PBEsol predicts that rhombohedral CdSnPAs (space group R3m) has a formation energy per atom of -0.05 eV/atom.